Calculated properties

transition-state theory with Eckart tunneling on PW6B95-D3(BJ)//ωB97X-D3(BJ) gives the gas-phase oxidative addition Rh(CH2CHCH2)(CO) + HF → RhH(CH2CHCH2)F(CO) (remark: the same calculation in ωB97M-V missed its lab check on rates; may be far slower at low pressure) a log₁₀[k_∞(100 °C)/(cm³ molec⁻¹ s⁻¹)] of -19.3, a log₁₀[k_∞(200 °C)/(cm³ molec⁻¹ s⁻¹)] of -18.0, a log₁₀[k_∞(300 °C)/(cm³ molec⁻¹ s⁻¹)] of -17.1 and a log₁₀[k_∞(400 °C)/(cm³ molec⁻¹ s⁻¹)] of -16.5.
transition-state theory with Eckart tunneling on r2SCAN-D4//ωB97X-D3(BJ) (ωB97X-V for some structures) predicts that Ni(acac)2(g) + HI(g) → Ni(acac)I(g) + Hacac(g) (Hacac: acetylacetone (enol), acac: acetylacetonate) (remark: the same calculation in ωB97M-V missed its lab check on rates; a ground state's spin is unsure; overstated, as the saddle lies below the reactants) has a log₁₀[k_∞(100 °C)/(cm³ molec⁻¹ s⁻¹)] of -10.3, a log₁₀[k_∞(200 °C)/(cm³ molec⁻¹ s⁻¹)] of -10.8, a log₁₀[k_∞(300 °C)/(cm³ molec⁻¹ s⁻¹)] of -11.2 and a log₁₀[k_∞(400 °C)/(cm³ molec⁻¹ s⁻¹)] of -11.5.
transition-state theory with Eckart tunneling on PW6B95-D3(BJ)//ωB97X-D3(BJ) gives the gas-phase protolysis HfH(CH3O)3 + H2 → HfH2(CH3O)2 + CH3OH (remark: the same calculation in ωB97M-V missed its lab check on rates) a log₁₀[k_∞(100 °C)/(cm³ molec⁻¹ s⁻¹)] of -31.8, a log₁₀[k_∞(200 °C)/(cm³ molec⁻¹ s⁻¹)] of -27.3, a log₁₀[k_∞(300 °C)/(cm³ molec⁻¹ s⁻¹)] of -24.5 and a log₁₀[k_∞(400 °C)/(cm³ molec⁻¹ s⁻¹)] of -22.6.
transition-state theory with Eckart tunneling on r2SCAN-D4//ωB97X-D3(BJ) gives the formation of PtH(SiHCl2)(CH3)2(CO)2 from Pt(CH3)2(CO)2 and SiH2Cl2 by gas-phase oxidative addition (remark: the same calculation in ωB97M-V missed its lab check on rates; may be far slower at low pressure) a log₁₀[k_∞(100 °C)/(cm³ molec⁻¹ s⁻¹)] of -26.0, a log₁₀[k_∞(200 °C)/(cm³ molec⁻¹ s⁻¹)] of -23.8, a log₁₀[k_∞(300 °C)/(cm³ molec⁻¹ s⁻¹)] of -22.3 and a log₁₀[k_∞(400 °C)/(cm³ molec⁻¹ s⁻¹)] of -21.2.
transition-state theory with Eckart tunneling on r2SCAN-D4//ωB97X-D3(BJ) predicts that the abstraction Ta(CH3O)5(g) + H(g) → Ta(CH3O)4(HCHO)(g) + H2(g) (remark: not checked against measurements) has a log₁₀[k_∞(100 °C)/(cm³ molec⁻¹ s⁻¹)] of -10.3, a log₁₀[k_∞(200 °C)/(cm³ molec⁻¹ s⁻¹)] of -10.4, a log₁₀[k_∞(300 °C)/(cm³ molec⁻¹ s⁻¹)] of -10.5 and a log₁₀[k_∞(400 °C)/(cm³ molec⁻¹ s⁻¹)] of -10.5.
transition-state theory with Eckart tunneling on PW6B95-D3(BJ)//ωB97X-D3(BJ) gives the gas-phase abstraction Pt(MeCp)(CH3)3 + NH2 → Pt(cyclo[C(CH2)CHCHCHCH])(CH3)3 + NH3 (remark: not checked against measurements) a log₁₀[k_∞(300 °C)/(cm³ molec⁻¹ s⁻¹)] of -14.5.
transition-state theory with Eckart tunneling on ωB97M-V//ωB97X-D3(BJ) predicts that the gas-phase ligand exchange Co(CH2CHCH2)(CO)3 + Al(C2H5)3 → Co(C2H5)(CO)3 + Al(CH2CHCH2)(C2H5)2 (remark: not checked against measurements; a lower saddle may exist) has a log₁₀[k_∞(100 °C)/(cm³ molec⁻¹ s⁻¹)] of -24.3, a log₁₀[k_∞(200 °C)/(cm³ molec⁻¹ s⁻¹)] of -22.7, a log₁₀[k_∞(300 °C)/(cm³ molec⁻¹ s⁻¹)] of -21.6 and a log₁₀[k_∞(400 °C)/(cm³ molec⁻¹ s⁻¹)] of -20.7.
transition-state theory with Eckart tunneling on PW6B95-D3(BJ)//ωB97X-D3(BJ) predicts that the gas-phase abstraction Cu(iPr-amd) + NH2 → Cu(CH3CH(CH2)NC(CH3)NCH(CH3)CH3) + NH3 (iPr-amd: N,N'-diisopropylacetamidinate) (remark: not checked against measurements; overstated, as the saddle lies below the reactants; the pair may be trapped as a complex) has a log₁₀[k_∞(100 °C)/(cm³ molec⁻¹ s⁻¹)] of -9.2, a log₁₀[k_∞(200 °C)/(cm³ molec⁻¹ s⁻¹)] of -9.2, a log₁₀[k_∞(300 °C)/(cm³ molec⁻¹ s⁻¹)] of -9.2 and a log₁₀[k_∞(400 °C)/(cm³ molec⁻¹ s⁻¹)] of -9.4.